Computed values

r2SCAN meta-GGA run on Ir (Fm-3m), Cl-O pair (Cl off-centre on a vacant Ir site and O off-centre on a vacant Ir site), 108-site supercell, 3.04 Å apart, on lattice sites 3.85 Å apart, sharing no host neighbours, Cl beside 3 Ir, O beside 3 Ir finished: minimum O-Ir distance = 1.99 angstrom, offset Δr(O) from the lattice site = 1.16 angstrom